Computed values

rhombohedral Mg3N2 (trimagnesium dinitride) (R-3c), bands: hse06, direction: fastest, kelvin: 600, field: 100, length: 50 by ensemble Monte Carlo (on r2SCAN's valleys corrected by HSE06) → transient electron drift velocity averaged over the initial 50 nm at 100 kV/cm and 600 K 1.55 10⁷ cm/s, μ_e along the field (Monte Carlo, 600 K) 240 cm²/Vs